Simulation summary

- In_Hf near the a-HfO2/a-InGaZn4O7 interface, a-HfO2 side, 0.6 Å from interface 2, site with 7 O nearest neighbors: HSE06 (remark: one site in one model; a metastable level; involves a charge at which the stack's own anions bond to each other; not converged with the cell's size; this method missed its lab check) transition level above valence band of amorphous InGaZn4O7 (+1/0) 2.00 eV, transition level below conduction band of amorphous InGaZn4O7 (+1/0) 0.47 eV, transition level above valence band of amorphous HfO2 (+1/0) 2.00 eV, transition level below conduction band of amorphous HfO2 (+1/0) 3.55 eV
- Ga_Al near the a-Al2O3/a-InGaZn4O7 interface, a-Al2O3 side, 1.8 Å from interface 2, site with 5 O nearest neighbors: r2SCAN (remark: one site in one model; one charge is only metastable; the glass itself may hold the carrier; involves a charge at which the stack's own anions bond to each other; not converged with the cell's size; the same calculation in HSE06 missed its lab check) transition level above valence band of amorphous InGaZn4O7 (+2/0) -0.32 eV